1. Si<sub>32</sub>C<sub>16</sub>O<sub>48</sub>H<sub>32</sub> model of organosilicate glass (SiCOH) in which one bridge in four is CH<sub>2</sub>, reaction Si-O + H2O → Si-OH + H-O of one molecule with one Si-O bond, scission of a representative 1.63 Å bond, with 4 O around the attacked silicon and 2 Si subtending 144° at the leaving oxygen: r²SCAN+rVV10 (remark: this method missed its lab check on reaction energies; the glass is a bond-switching model) ΔE<sub>rxn</sub> (vs. free molecule + empty glass, negative = favourable) 0.57 eV
2. HF* + O* → OH* + F* on W(110): rev-vdW-DF2 (remark: not checked against measurements) reaction energy with each species adsorbed separately -0.33 eV
3. formation of cyclo[C(CHCH<sub>2</sub>)CH(O)CHCHCHCH]* and H* from cyclo[C(CH<sub>2</sub>CH<sub>2</sub>)CH(O)CHCHCHCH]* on the Ru(10-15) facet: RPBE//rev-vdW-DF2 (remark: not checked against measurements) reaction energy with each species adsorbed separately -0.71 eV
4. the reaction H2O2* → 2 OH* on Ir(111): optB88-vdW//rev-vdW-DF2 (remark: not checked against measurements) reaction energy with each species adsorbed separately -2.38 eV
5. splitting of SiClN(CH<sub>3</sub>)<sub>2</sub>* into N(CH<sub>3</sub>)<sub>2</sub>* and SiCl* on the NiSi<sub>2</sub>(111) surface with silicon as the outermost layer: RPBE//rev-vdW-DF2 (remark: not checked against measurements) reaction energy with each species adsorbed separately 0.07 eV
6. borophosphosilicate glass with three B and two P to 14 Si (modelled as Si28B6P4O75), reaction P=O + H2O → P(OH)-OH of one molecule with one P=O bond, at one 1.45 Å bond picked as typical, with the attacked P bonded to O at 1.45, O at 1.57, O at 1.57 and O at 1.58 Å, and the double bond's O to P at 1.45 Å, the 1st of 2 such: r²SCAN on r²SCAN+rVV10 geometries (remark: the same calculation in r2SCAN+rVV10 missed its lab check on reaction energies; the glass is a bond-switching model) ΔE<sub>rxn</sub> (vs. free molecule + empty glass, negative = favourable) 0.15 eV
7. Si(111) surface with each topmost Si atom capped by a single OH, etch step (*Si)3Si(OH) + HCl(g) → (*Si)3SiCl + H2O(g) (HCl replacing OH), 1.15 nm² surface cell: rev-vdW-DF2//r²SCAN+rVV10 (remark: not checked against measurements) energy of reaction for infinitely separated reactants and products -0.22 eV, reaction energy ΔE<sub>r</sub> (free reactants to adsorbed products, desorption excluded) -0.44 eV, energy required to desorb the volatile reaction product 0.22 eV
8. Al(111) with 8.2 F per nm² on its terrace, etch step *AlF + *F → AlF2(g) (the Al is an adatom, and takes F from the terrace), 1.10 nm² cell: r²SCAN+rVV10 (remark: not checked against measurements; other bonds change too; the initial surface has a lower form) reaction energy with the products still adsorbed -1.26 eV
9. C<sub>2</sub>H<sub>5</sub> + O → CH<sub>3</sub>CH + OH reaction with all species adsorbed on Rh(111): RPBE//rev-vdW-DF2 (remark: not checked against measurements) reaction energy with each species adsorbed separately 0.09 eV
10. β-phase Si<sub>3</sub>N<sub>4</sub>(0001) covered by 6.0 OH and 6.0 NH per nm², reaction N-H* + HfCl4 → N-HfCl3* + HCl, 1.50 nm² supercell: rev-vdW-DF2//r²SCAN+rVV10 (remark: not checked against measurements; other bonds change too; the slab has a lower form) adsorbed-product state energy with respect to the isolated reactants 0.35 eV, reaction energy including product desorption, relative to the separated reactants 0.74 eV, reaction energy for desorption of the gaseous product 0.40 eV
11. the reaction Al(CH3CH(CH2)CH3)(dmap)* → Al(dmap)* + CH3CH(CH2)CH3* on Al-terminated θ-CuAl2(001), dmap: 1-dimethylamino-2-propoxide: r²SCAN+rVV10//rev-vdW-DF2 (remark: this method puts whole depositions too far uphill) reaction energy with each species adsorbed separately 0.33 eV
12. the reaction CH3CHCH* → CH2CHCH* + H* on Cu(111): rev-vdW-DF2 (remark: not checked against measurements) reaction energy with each species adsorbed separately 0.47 eV
13. the reaction CH2NH* → CHNH* + H* on Si-terminated tetragonal WSi2(112): RPBE//rev-vdW-DF2 (remark: not checked against measurements) reaction energy with each species adsorbed separately 0.25 eV
14. α-cristobalite SiO<sub>2</sub>(101) surface with a single-silanol density of 4.9 nm⁻², reaction O-H* + SiMe3(NMe2) → O-SiMe3* + HNMe2 (SiMe3(NMe2) = (dimethylamino)trimethylsilane), 1.63 nm² supercell: optB88-vdW//r²SCAN+rVV10 (remark: not checked against measurements) adsorbed-product state energy with respect to the isolated reactants -1.33 eV, reaction energy including product desorption, relative to the separated reactants -0.96 eV, reaction energy for desorption of the gaseous product 0.36 eV
15. the reaction Mo(PhEt)* + O* → Mo* + cyclo[C(CH2CH3)CHCH(O)CHCHCH]* on Mo(111), PhEt: ethylbenzene: optB88-vdW//rev-vdW-DF2 (remark: this method puts whole depositions too far uphill) reaction energy with each species adsorbed separately 1.71 eV
16. CH<sub>2</sub>N(ads) → HCN(ads) + H(ads) on TiN(100) with mixed N/Ti termination: r²SCAN+rVV10//rev-vdW-DF2 (remark: not checked against measurements) reaction energy with each species adsorbed separately 0.81 eV
17. SiHF<sub>3</sub>* → SiF<sub>3</sub>* + H* on the Si/Ti-terminated C54-TiSi<sub>2</sub>(131) surface (lattice parameters a < b < c): optB88-vdW//rev-vdW-DF2 (remark: not checked against measurements) reaction energy with each species adsorbed separately -0.10 eV
18. reaction Ti(N(CH3)2)3(Cp)* → Ti(N(CH3)2)3* + (Cp)* on Al-terminated γ-TiAl(110): optB88-vdW//rev-vdW-DF2 (remark: this method puts whole depositions too far uphill) reaction energy with each species adsorbed separately -0.92 eV
19. reaction MoH2Cp2* + H* → MoHCp2* + H2* on Si-terminated hexagonal MoSi2(10-11): optB88-vdW//rev-vdW-DF2 (remark: this method puts whole depositions too far uphill; the surface itself rearranges) reaction energy with each species adsorbed separately -0.10 eV
20. a-Al<sub>2</sub>O<sub>3</sub> (7.2 OH/nm²), reaction [C6H6N]* + Mo(PhEt)2 → [C6H6N]Mo(PhEt)* + PhEt (Mo(PhEt)2 = bis(ethylbenzene)molybdenum) at a full inhibitor layer of aniline (bound by aniline + OH* → C6H6N* + H2O; 4.5 per nm²), 1.11 nm² supercell: r²SCAN+rVV10 (remark: not checked against measurements; one patch of a glass that a learned potential made; the slab has a lower form) adsorbed-product state energy with respect to the isolated reactants 1.49 eV, reaction energy including product desorption, relative to the separated reactants 2.02 eV
21. reaction Al(EtCp)(CH3)* → Al(EtCp)* + CH3* on Al/Ni-terminated NiAl(110): rev-vdW-DF2 (remark: this method puts whole depositions too far uphill) reaction energy with each species adsorbed separately -0.09 eV
22. TiO<sub>2</sub> in the amorphous state, reaction Ti-O + HF → Ti-F + H-O of one molecule with one Ti-O bond, attack on Ti bonded to 6 O, cleaving one typical 1.92 Å bond to O that links 3 Ti, at 97° and 155° to that bond: r²SCAN+rVV10 (remark: this method missed its lab check on reaction energies; a learned potential made the glass; the search is unsure in glasses with a metal; the molecule splits at another bond first; the attacked bond doesn't fully break) ΔE<sub>rxn</sub> (vs. free molecule + empty glass, negative = favourable) -0.26 eV
23. (2×1)-reconstructed Si<sub>0.5</sub>Ge<sub>0.5</sub>(100) with each dimer atom capped by one H, reaction SiH3Me → SiH2Me* + H* (opening one of the surface's Si-Ge bonds; SiH3Me = methylsilane), 1.22 nm² supercell: r²SCAN+rVV10 (remark: not checked against measurements; one random arrangement of the alloy) adsorbed-product state energy with respect to the isolated reactants -0.30 eV
24. Ir(CO)<sub>3</sub>* → Ir(CO)<sub>2</sub>* + CO* on Al/Ir-terminated IrAl(110): rev-vdW-DF2 (remark: this method puts whole depositions too far uphill) reaction energy with each species adsorbed separately -0.51 eV